formula, symmetry, functional, remark, result
Li4Mn3V(PO4)4, Pm, HSE06, -, maximum magnitude of the atomic-sphere moment μ(Mn) 4.25 Bohr magnetons; maximum magnitude of the atomic-sphere moment μ(V) 2.29 Bohr magnetons
TmCrCl6, C2, HSE06, 4f moments left out, maximum magnitude of the atomic-sphere moment μ(Cr) 2.77 Bohr magnetons